With r2SCAN, we obtain for P on Se's site next to a vacancy of Se in 2H-WSe2 (P63/mmc) (2H polytype, at the measured lattice, charge -1) a Bader charge of Se (one atom 3.8 Å from the defect's centre) of -0.55 e, a Bader charge of W (one atom 3.8 Å from the defect's centre) of 1.05 e, a Bader charge of Se (mean over 2 atoms 4.2 Å from the defect's centre) of -0.57 e, a Bader charge of Se (mean over 2 atoms 4.3 Å from the defect's centre) of -0.55 e, a Bader charge of Se (one atom 4.8 Å from the defect's centre) of -0.57 e and a Bader charge of Se (one atom 4.9 Å from the defect's centre) of -0.56 e.

Calculations on the reaction SiI2N(C(CH3)(NCH3))(CH3)* → SiIN(C(CH3)(NCH3))(CH3)* + I* on Co/Si-terminated CoSi(100) with RPBE//rev-vdW-DF2 (remark: the saddle has no imaginary mode on a rigid slab) yield an activation barrier from the adsorbed reactant of 0.17 eV.

Calculations on zinc blende Al0.67Sc0.33N with Hf on 18.8% of the cation sites and compensating vacancies on 6.25% of the cation sites (stress-free, one quasi-random Al20Sc16Hf9N48 cell) with r²SCAN+rVV10 yield a volume per cation site of 25.24 Å³.

Calculations on an I atom (in H2ISi; bonded to Si, and to Zr of the surface) of reacted SiH2I2 (split into H2ISi (on O and Zr) and I (on Zr)) on clean monoclinic ZrO2(-111) surface (at a coverage of 0.75/nm²) with PBEsol ΔSCF on r²SCAN+rVV10 geometries (remark: not checked against measurements; other products may be lower) yield a core-level I 3d5/2 binding-energy shift (relative to I bonded to Si in gaseous SiH2I2) of -1.15 eV.

Calculations on HfCl4 adsorbed on a full inhibitor layer of benzotriazole (bound by benzotriazole → C6H5N3*; 2.0 per nm²) on bare W(110) (1.48 nm² cell, gas at 10 Pa) with transition-state theory on optB88-vdW//r²SCAN+rVV10 (remark: not checked against measurements; with estimated vibrations) yield a log10 of the equilibrium fractional coverage by the intact molecule, ignoring reactions (250 °C) of -1.5.

With PBEsol on r²SCAN+rVV10 geometries, we obtain for a shorted Hf0.5Zr0.5O2-based FeCAP (Pca21 phase, (111) orientation) with Rh(111) electrodes (6 cation planes in the ordered alloy film, lattice mismatch taken up by straining the fcc rhodium, sharp-interface monodomain model, polarization relative to the cubic fluorite parent) (remark: the same calculation in r2SCAN+rVV10 missed its lab check; includes any change in the interface's bonding) a change in the electron barrier on polarization switching (pointing away from the electrode minus toward it) of -0.09 eV.

Calculations on the gas-phase oxidative addition Ir(C2H4)Cp + SiH2Cl2 → Ir(SiH2Cl)(C2H4)CpCl with ωB97X-D3(BJ) yield a reaction entropy at 298 K and 1 bar of -182.3 J/(mol K) and a zero-point contribution to the reaction enthalpy of 11.6 kJ/mol.

Calculations on an O atom (of a hydroxyl; neighbours Ga at 1.92 Å (which has 5 O), Zn at 1.98 Å (5 O); H at 0.983 Å; 0.98 Å from the defect) at interstitial H (charge -1; as a hydroxyl; nearest metals Ga at 2.4 Å, Ga at 2.4 Å, Zn at 2.6 Å, Zn at 3.1 Å and Zn at 3.1 Å) in am-InGaZnO4 with HSE06 ΔSCF on r²SCAN geometries (remark: a learned potential made the glass; metals trap two of the electrons, and in HSE06 such forms are almost never as stable as charge +1; includes a lasting rearrangement of the glass; without the cell's charged background, about 0.2 eV higher per unit of positive charge) yield a core-level O 1s binding-energy shift (relative to its element's mean in the defect-free film) of 0.28 eV.

With LC-ωPBE-D3(BJ)/SMD//B3LYP-D4, we obtain for the aqueous-phase oxidation by the HO2⁻ anion of the Si-Si bond in SiH2-Si on a silicon (100) surface modeled by an edge of a ten-atom silicon cage with H termination (multistep oxidation in 1 M etchant with 3 extra explicit solvent waters) (remark: this method missed its lab check) a Gibbs energy of the reactant complex relative to the separated reactants (25 °C) of 32.3 kJ/mol, a Gibbs energy of the first transition state relative to the separated reactants (Si-O forms, 25 °C) of 37.9 kJ/mol, a Gibbs energy of the intermediate relative to the separated reactants (adduct, 25 °C) of 29.8 kJ/mol, a Gibbs energy of the second transition state relative to the separated reactants (Si-O forms, Si-Si breaks and O-O breaks, 25 °C) of 71.4 kJ/mol and a Gibbs energy of the product complex relative to the separated reactants (25 °C) of -444.3 kJ/mol.

Calculations on the gas-phase reaction TiF4 + SiH4 → TiHF3 + SiH3F with CCSD(T)//PBE0-D3(BJ) (remark: not checked against measurements) yield an activation enthalpy at 298 K (one step, from separated reactants) of 104.9 kJ/mol.

With rev-vdW-DF2, we obtain for cyclo-CCHCH(O)CHCHCH adsorbed on Mo(110) (remark: this method missed its lab check; some starts fell apart, so it may be short-lived) a formation energy (against H2O(g), CH4(g) and H2(g)) of 4.26 eV.

Calculations on Al(CH3)3Cl* + Rh(PF3)2* → Rh(CH3)(PF3)2* + Al(CH3)2Cl* on RhAl(110) (Al/Rh termination) with r²SCAN+rVV10//rev-vdW-DF2 (remark: this method puts whole depositions too far uphill; a pose with a barely broken bond is lower) yield a reaction energy (each species adsorbed separately) of -0.09 eV.

Calculations on Va_Si in 3C-SiC (F-43m, no. 216) (3C polytype, charge +1, spin 1/2, about C2v symmetry, nucleus: C with 3 Si at 1.84 to 1.85 Å, with the most spin, mean of 2 alike) with HSE06 (remark: a lower, rearranged state exists; the state is in doubt; may be spin-contaminated) yield an isotropic ¹³C hyperfine coupling a of 97.9 MHz, an axial ¹³C hyperfine coupling b (A∥ = a + 2b) of 56.6 MHz, a net spin on the atom (in its Voronoi cell) of 0.678 electrons, a net s spin on the atom (in its PAW sphere) of 0.025 electrons and a net p spin on the atom (in its PAW sphere) of 0.326 electrons.

Calculations on the gas-phase dissociative ionization e⁻ + HfCpH3 → HfCpH2 + H⁺ + 2 e⁻ with PBE0-D3(BJ)//ωB97X-D3(BJ) (remark: not checked against measurements) yield a thermochemical threshold energy at 0 K of 16.86 eV.

With r²SCAN+rVV10, we obtain for a free-standing (001) slab of polar orthorhombic (Pca21) HfO2 with 8 cation layers (after in-plane cell relaxation, using pre-relaxation areas, no surface passivation, c as polar axis, P+ and P− faces as cut) (remark: this method missed its lab check; the film left that phase as it relaxed, and what it became depends on the search) a change from the bulk in the spacing between cation layers 7 and 8 (counted from the polarization's positive face) of 3.8 %.

Calculations on the reaction O-H* + AlMe2Cl → O-AlMeCl* + CH4 (first ligand exchange) on (0001)-oriented α-Al2O3 with a hydroxylated surface, 15.3 bridge-bonded OH per nm² (surface supercell of 1.37 nm²) with HSE06-D3(BJ)//r²SCAN+rVV10 (remark: not checked against measurements) yield an adsorption energy before reaction (negative if bound) of -2.13 eV, a reaction energy (from the separated reactants to the separated products) of -2.73 eV, a reaction energy (from the separated reactants to the separated products, at the best site found) of -3.14 eV, a reaction energy (from the separated reactants to the adsorbed products, before desorption) of -2.96 eV and a desorption energy of the gaseous product of 0.23 eV.

With transition-state theory on ωB97M-V//PBE0-D3(BJ), we obtain for the gas-phase reaction Ga(tBu)Cl2 → GaHCl2 + Me2C=CH2 (remark: not checked against measurements) a log10 of the high-pressure rate constant in s⁻¹ (200 °C) of -9.5, a log10 of the high-pressure rate constant in s⁻¹ (300 °C) of -5.6 and a log10 of the high-pressure rate constant in s⁻¹ (400 °C) of -2.9.

With scalar-relativistic r²SCAN, we obtain for an isolated pair of neutral Y and Cd atoms (lowest electronic state found, spin-unrestricted) an expectation value of S² (0.7 Å apart) of 3.77, an expectation value of S² (0.8 Å apart) of 3.78, an expectation value of S² (0.9 Å apart) of 3.78, an expectation value of S² (1 Å apart) of 3.78, an expectation value of S² (1.1 Å apart) of 3.77 and an expectation value of S² (1.2 Å apart) of 3.77.

With optB88-vdW//rev-vdW-DF2, we obtain for the reaction Al(CH3)Cl2* → AlCl2* + CH3* on Rh(211) (remark: this method puts whole depositions too far uphill) a reaction energy (each species adsorbed separately) of -0.46 eV.

Calculations on the surface reaction Al(CH3)2ClI* + TiI3* → Ti(CH3)I3* + Al(CH3)ClI* on the Al-terminated γ-TiAl(110) surface with harmonic transition-state theory on rev-vdW-DF2 (remark: this method missed its lab check on barriers; the saddle is only one stage's, and another may be higher; the barrier may be too low, as DFT didn't follow the whole path; DFT didn't follow the whole path) yield a log10 of the forward rate constant in s⁻¹ (200 °C, per site at unit coverages) of 3.1, a log10 of the forward rate constant in s⁻¹ (300 °C, per site at unit coverages) of 4.6, a log10 of the forward rate constant in s⁻¹ (400 °C, per site at unit coverages) of 5.7 and a log10 of the backward rate constant in s⁻¹ (300 °C, per site at unit coverages) of 2.4.

Calculations on a free-standing (100) film of 6 cation layers cut from rock salt (Fm-3m) ZnO (bare) with one-shot HSE06 on r²SCAN+rVV10 orbitals and geometries (remark: not checked against measurements) yield a surface energy (mean of both faces) of 0.66 J/m2, an energy relative to the bulk wurtzite (P63mc) phase of 380.8 meV per cation and an energy of the crystal that it was cut from relative to the bulk wurtzite (P63mc) phase of 256.7 meV per cation.

Calculations on the reaction Si-Si + HF → Si-F + H-Si of one molecule with one Si-Si bond in amorphous Si44O66 (SiOₓ, x = 1.5) (at one 2.37 Å bond picked for a low product, with the attacked Si bonded to 3 O and 1 Si, and the leaving Si to 2 O and 2 Si at angles of 99°, 109° and 117° to the bond, in the product) with r²SCAN+rVV10 (remark: the glass is a bond-switching model) yield a distance from the attacked Si to the leaving Si of 3.83 Å, a distance from the attacked Si to the molecule's F of 1.58 Å, a distance from the molecule's F to the transferred H of 4.07 Å and a distance from the leaving Si to the transferred H of 1.49 Å.

With rev-vdW-DF2//PBE0-D3(BJ), we obtain for the gas-phase reaction Al(CH2CHCH2)Cl2 → AlHCl2 + CH2CCH2 (remark: not checked against measurements) a reaction enthalpy at 298 K of 151.9 kJ/mol.

Calculations on the initial uptake of tricarbonyl(trimethylenemethane)ruthenium after the inhibitor butanethiol (100 Pa; a layer with a one-molecule gap in each cell wherever it stays) on clean Pt(111) compared with amorphous SiO2 with an OH density of 4.1 nm⁻² (gas-phase precursor at a pressure of 10 Pa) with transition-state theory on r²SCAN+rVV10 (no better than guessing on published processes) (remark: this method missed its lab check on sticking probabilities; first steps on ideal surfaces, not a film's selectivity; one patch of a glass that a learned potential made; the limits are for a further step that takes 1 s or no time; the reference surface relaxed to a lower form; the slab has a lower form; this approach missed its lab check on selectivity; uptake on Pt(111) is rough) yield a lower limit of log10 of the uptake rate on Pt(111) over that on SiO2 (150 °C) of -6.8, a lower limit of log10 of the uptake rate on Pt(111) over that on SiO2 (250 °C) of -5.5, a lower limit of log10 of the uptake rate on Pt(111) over that on SiO2 (350 °C) of -4.7, a upper limit of log10 of the uptake rate on Pt(111) over that on SiO2 (150 °C) of 1.0, a upper limit of log10 of the uptake rate on Pt(111) over that on SiO2 (250 °C) of 2.3 and a upper limit of log10 of the uptake rate on Pt(111) over that on SiO2 (350 °C) of 3.9.

Calculations on cyclo-[CH(SiCl3)CHCHCHCH] on Si-terminated NiSi2(111) with optB88-vdW//rev-vdW-DF2 (remark: the same calculation in rev-vdW-DF2 missed its lab check on binding energies) yield a harmonic free energy of adsorption at 10 Pa (200 °C) of -0.07 eV, a harmonic free energy of adsorption at 10 Pa (300 °C) of 0.24 eV and a harmonic free energy of adsorption at 10 Pa (400 °C) of 0.54 eV.

Calculations on an O atom (bonded to 2 Si at 1.61 to 1.68 Å with an angle of 131°; 3.1 Å from the defect's centre; 1.4 Å into the amorphous SiO2 from the interface) at a Si dangling bond (backed by three Si, a centre of the Pb family) (charge -1; 0.7 Å into the Si from the interface) in a stack of SiO2 on Si(001) under 1.5% biaxial tension with PBEsol ΔSCF on HSE06 geometries (remark: atoms' shifts narrowly missed their lab check; one small model of the interface) yield a core-level O 1s binding-energy shift (relative to the mean line inside the amorphous SiO2 without the defect) of -1.50 eV, an initial-state part of the O 1s shift (relative to the mean line inside the amorphous SiO2 without the defect) of -0.59 eV and a final-state (screening) part of the O 1s shift (relative to the mean line inside the amorphous SiO2 without the defect) of -0.91 eV.

Calculations on Co(CH3CH(CH2)CH3)Cl adsorbed on Al/Co-terminated CoAl(110) with rev-vdW-DF2 (remark: the program warned about an electronic state) yield a shortest bond from adsorbate Co to surface Al of 2.29 Å, a shortest bond from adsorbate Co to surface Co of 2.47 Å, a shortest bond from adsorbate C to surface Co of 2.09 Å, a shortest bond from adsorbate Cl to surface Co of 2.29 Å, a Co-C bond length within the adsorbate of 2.04 Å and a Co-H bond length within the adsorbate of 1.64 Å.

Calculations on the aqueous cleavage of the Si-N bond of Si(OH)3-NH2 (a cluster model of silicon nitride) by water (helped by NH4⁺) (3 additional explicit waters, etchant concentration 1 mol/L, associative mechanism, alternative to the lowest-energy path located) with ωB97M-V/C-PCM//B3LYP-D4 (remark: this method missed its lab check; a structure keeps a stray imaginary mode; ωB97M-V's Si-N barriers are far below those from measured etch rates) yield a Gibbs energy barrier at 25 °C (largest rise from the reactants or any minimum reached first) of 54.2 kJ/mol.

Calculations on Pb at the fcc Au Σ9 (221)[1-10] symmetric tilt GB (X_Au substitutional at the GB, distance to GB plane 4.0 Å, one X atom per 0.77 nm²) with r2SCAN (remark: this method missed its lab check) yield a segregation energy from a substitutional site in bulk Au (negative if bound) of -0.20 eV.

With PBEsol on HSE06 geometries, we obtain for P_N in wurtzite AlN (P63mc, no. 186) (charge +1, spin 1/2, about C3v symmetry, nucleus: Al with 3 N at 1.85 Å and 1 P at 2.42 Å, 2.42 Å from the atom with the most spin) (remark: the isotropic part lacks core polarization) an isotropic ²⁷Al hyperfine coupling a of -14.3 MHz and an axial ²⁷Al hyperfine coupling b (A∥ = a + 2b) of 7.63 MHz.

Calculations on a Hf atom (bonded to 7 O at 2.06 to 2.34 Å and 1 N at 2.75 Å; bonded to the added N; 3.4 Å into the amorphous HfO2 from the electrode's outer plane) at N on O's site (2.1 Å into the amorphous HfO2 from the electrode's outer plane) in a stack of amorphous HfO2 sandwiched between TiN(001) electrodes with 5.2 additional O atoms/nm² with r2SCAN (remark: one small model of the interface; the stack has a lower, rebuilt form) yield a Bader charge of Hf (ground state) of 2.74 e and a gain of electrons on the atom with a core hole (in the bands within about 1 eV of the Fermi level) of 0.26.

Calculations on an O atom (bonded to 1 In, 1 Ga and 1 Zn at 1.85 to 2.09 Å) in amorphous oxide with a metal composition of In:Ga:Zn = 3:2:1 (sample 2, generated by quenching, no defect introduced) with LAK on r²SCAN geometries (remark: such values missed their lab check; a learned potential made the glass) yield a quadrupole coupling C_Q of ¹⁷O of 5.20 MHz.